Calculations on the (11-20) surface of CaZrP2 [R3m] (7.6 Å film) with r2SCAN meta-GGA yield a valence band maximum below the vacuum level of 3.94 eV. With HISS, we obtain for the (100) surface of Cs2ReFBr5 [I4mm] (7.5 Å film) (remark: not the ground state) a magnetization M of 0.33 μ_B/atom. With rev-vdW-DF2, we obtain for a sheet of Ga2SeS [R3m] (1 layer) a calculated minimum direct energy gap of 2.219 eV. Calculations on Zr_Sr in cubic perovskite SrFeO₃ [Pm3̄m, No. 221] (25% Zr) with r2SCAN meta-GGA yield a volumetric strain based on volume per atom of 2.256 %. Calculations on a two-dimensional (2D) nanosheet of Bi₅SbS₃Te₆ [Cm, No. 8] (1 layer) with rVV10 (remark: doubtful) yield an electron affinity (EA) of 4.67 eV. Calculations on the (0001) surface plane of VIr₃ [P6₃/mmc, No. 194] (6.5 Å film) with HSE06 hybrid DFT yield an average DOS within approximately ±0.2 eV of the Fermi level of 0.806 states/eV per atom. Calculations on neutral v_Sc in MgSc₂RuC [P4/mmm, No. 123] (30-atom cell) with HISS yield an average DOS within approximately ±0.4 eV of the Fermi level of 0.294 states/eV per atom. With TASK, we obtain for Ga_Ge in La₂Ir₄GeAs₃ [P4̄m2, No. 115] (1 in 4) an average DOS within approximately ±0.4 eV of the Fermi level of 0.480 states/eV per atom. With DFT-LDA, we obtain for the (010) surface of Pd4Ni2Ge2Si [Amm2] (10.9 Å film) an average DOS within approximately ±0.2 eV of the Fermi level of 0.400 states/eV per atom. Calculations on Ag₂AlGaCl₂Br₆ [P1, No. 1] with PBEsol+D3(BJ) (remark: doubtful: it includes the strain energy of another functional's geometry) yield an alloy formation enthalpy from the P1 parent compounds AgGaClBr₃ and AgAlClBr₃ of -0.295 meV atom⁻¹. Calculations on a neutral Y vacancy in BaY2O4 [Cmcm] (28-atom cell) with r2SCAN meta-GGA yield a cell spin magnetic moment of 3 Bohr magnetons and a largest atomic spin magnetic moment of 0.831 Bohr magnetons. With PET-OMat-S (machine-learned potential), we obtain for FeRuCo₄Ga₈ [P4/mmm, No. 123] a volume per atom of 13.7 Å3/atom. With HSE06 hybrid DFT, we obtain for the (100) surface plane of AlBN₂ [P4̄m2, No. 115] (4.2 Å film) an E_surf of 2.46 J m-2. Calculations on Cu3Ge [I4/mmm] with r2SCAN meta-GGA yield a calculated bandgap energy of 0.00 eV. With PET-OMat-S (machine-learned potential), we obtain for Mg₄ZnSe₅ [I4̄m2, No. 119] a volume per atom of 26.3 Å3/atom. With DFT (PBEsol), we obtain for Hf₄CoBi₂ [I4/mcm, No. 140] an E_form of -0.36 eV per atom. With r2SCAN meta-GGA, we obtain for neutral v_Fr in Fr₂SiCl₆ [Fm3̄m, No. 225] (36-atom cell) a cell spin magnetic moment of 1 Bohr magnetons and a largest atomic spin magnetic moment of 0.040 Bohr magnetons. With DFT-LDA, we obtain for RbCdSbCl₆ [P312, No. 149] (remark: doubtful: it relaxed to a cell whose proportions differ from the given one's by over 8%) a Hill-averaged shear modulus GH of 4.69 GPa, a Hill Young's modulus EH of 13.41 GPa, an elastic tensor component C11 of 45.37 GPa, an elastic tensor component C12 of 34.04 GPa, an elastic tensor component C13 of 24.33 GPa and an elastic tensor component C33 of 34.80 GPa. Calculations on Ag_Zn in ZnMoO₄ [P2/c, No. 13] (1 in 4) with DFT (PBEsol) (remark: doubtful: the moment doesn't fit the electron count, so bands are partly filled on this k-mesh) yield a cell spin magnetic moment of 0.719 Bohr magnetons and a largest atomic spin magnetic moment of 0.296 Bohr magnetons. Calculations on the (100) surface plane of Li₄OBr₂ [I4/mmm, No. 139] (7.8 Å film) with WC yield a valence band maximum below the vacuum level of 5.79 eV. Calculations on the (010) surface of SrBiO2Br [P21/m] (4.2 Å film) with r2SCAN+D3(BJ)-ATM yield a valence band maximum below the vacuum level of 6.25 eV. Calculations on neutral v_S (site 1 of 3) in Ag₃TeS₃ [P2₁/m, No. 11] (28-atom cell, from the pure elements) with r2SCAN meta-GGA yield an E_form of 0.72 eV. With HSE06 hybrid DFT, we obtain for Sr₃Ga₂As₄ [C2/m, No. 12] (remark: doubtful) a calculated bandgap energy of 0.29 eV. Calculations on Au substituting for Pd (next to 3 Ge and 9 Pd) in Pd25Ge9 [P-3] (1 in 25) with HISS yield an average DOS within approximately ±0.4 eV of the Fermi level of 0.306 states/eV per atom.